DFT results

the reaction Mo((CH3)3CN)2(N(CH3)2)2* → Mo((CH3)3CN)(N(CH3)2)2* + (CH3)3CN* on Mo(110) precovered with 9.1 O per nm² (1.75 nm² of surface per periodic cell) was studied in optB88-vdW//rev-vdW-DF2 (remark: this method puts whole depositions too far uphill; the layer rearranges into a higher form than its reference, and a lower one may exist), where its reaction energy (each species adsorbed separately) equals -2.27 eV.

the gas-phase dissociative ionization e⁻ + HfH(NMe2)3 → Hf(NMe2)3⁺ + H + 2 e⁻ was studied in PBE0-D3(BJ)//ωB97X-D3(BJ) (remark: not checked against measurements), where its thermochemical threshold energy at 0 K equals 8.65 eV.

the reaction of Si(OH)₂(NH₂)(N(SiH₃)₂) with HF in water to yield SiF(OH)₂(NH₂) and SiH₃(NHSiH₃) (non-ionized species at 1 mol·L⁻¹ in pure water, solvent not modeled explicitly) was studied in DLPNO-CCSD(T)/CBS//B3LYP-D4 plus ωB97M-V/SMD solvation (remark: checked against only a few measurements; the continuum hydrates HF too weakly), where its Gibbs energy of reaction at 25 °C equals -78.2 kJ/mol.

An interstitial Y atom in silicon (charge 0, spin 3/2, about Td symmetry, nucleus: Si with 4 Si at 2.33 to 2.35 Å, 4.56 Å from the atom with the most spin, mean of 12 alike) was studied in PBEsol on HSE06 geometries (remark: the ground state is unsure; probably depends on the cell's size), where its net spin on the atom (in its Voronoi cell) equals 0.019 electrons.

Within rev-vdW-DF2, SiH₃F* ⟶ SiH₂F* + H* at the Si-terminated (011) facet of PtSi (lattice constants b < a < c) (remark: not checked against measurements) is found to have a reaction energy (each species adsorbed separately) of -1.27 eV.

The reaction RuO4 → RuO3* + O* at a full inhibitor layer of trimethoxy(propyl)silane (bound by Si(nPr)(OMe)3 → SiC5H13O2* + CH3O*; 1.7 per nm²) on bare TiN(100) (1.78 nm² cell, gas at 10 Pa) was studied in transition-state theory on optB88-vdW//r2SCAN+rVV10 (remark: not checked against measurements; an unconfirmed saddle; other bonds change too; with estimated vibrations), where its log10 of the reverse rate constant in s⁻¹ (250 °C) equals 10.2 and its log10 of the reaction probability per collision (250 °C) equals 0.0.

wurtzite-type AlN with scandium on 16.7% of the cation sites, segregated to every second (0001) plane (σ = 0, Al₄₀Sc₈N₄₈ supercell) was studied in r2SCAN+rVV10 (remark: this method missed its lab check), where its electromechanical coupling kt² equals 10.6 %.

The reaction In(SCH3)* + CH3SH(g) → In(SCH3)2* + H* (on O) at a top In atom (originally bonded to 5 O) on clean bixbyite In₂O₃(111) (simulation cell with a 1.78 nm² cross-section parallel to the surface) was studied in r2SCAN+rVV10 (remark: not checked against measurements; a state may be metastable), where its reaction energy of the ligand's uptake equals -1.59 eV.

CNH* → NH* + C* on C/Rh(111) (C precoverage = 4.0 nm⁻²) (1.01 nm² of surface per periodic cell) was studied in harmonic transition-state theory on optB88-vdW//rev-vdW-DF2 (remark: the same calculation in rev-vdW-DF2 missed its lab check on clean surfaces' barriers; the layer rearranges into a higher form than its reference, and a lower one may exist; the barrier may be too high, as the path starts above the reactants' lowest state), where its log10 of the backward rate constant in s⁻¹ (300 °C, per site at unit coverages) equals -0.8.

the gas-phase reaction AsMe2Ph → AsMe2 + Ph was studied in ωB97M-V//PBE0-D3(BJ) (remark: not checked against measurements), where its bond dissociation enthalpy at 298 K equals 314.9 kJ/mol, its Gibbs energy of reaction at 298 K and 1 bar equals 260 kJ/mol, its Gibbs energy of reaction at 500 K and 1 bar equals 222 kJ/mol and its Gibbs energy of reaction at 700 K and 1 bar equals 185 kJ/mol.

Within LAK + Boltzmann transport with a constant relaxation time, HfNiSi [Pnma] (r2SCAN structure, axes b < a < c) (remark: the same calculation in r2SCAN missed its lab check on Hall coefficients for a constant mean free path; a component's sign depends on the scattering that is assumed) is found to have an ordinary weak-field Hall coefficient at 295 K (negative if electron-like) (field along a) of -178 ×10⁻¹⁰ m³/C, an ordinary weak-field Hall coefficient at 295 K (negative if electron-like) (field along b) of 35.2 ×10⁻¹⁰ m³/C, an ordinary weak-field Hall coefficient at 295 K (negative if electron-like) (field along c) of 86.4 ×10⁻¹⁰ m³/C and an ordinary weak-field Hall coefficient at 295 K (negative if electron-like) (averaged over directions) of -18.8 ×10⁻¹⁰ m³/C.

An O atom (in C2H3O; bonded to C, and to Si of the surface) of reacted acetic acid (split into C2H3O (on N and Si) and OH (on Si)) on bare (0001)-oriented β-Si₃N₄ surface (θ = 0.67 nm⁻²) was studied in PBEsol ΔSCF on r2SCAN+rVV10 geometries (remark: its lab check passed, but had no case like this; the surface is metastable, as it has a lower form; other products may be lower; less sure, as electrons probably drifted into a level that the hole pulls down), where its core-level O 1s binding energy (from the vacuum level of the adsorbate-free surface, calibrated to one measured line) equals 538.98 eV.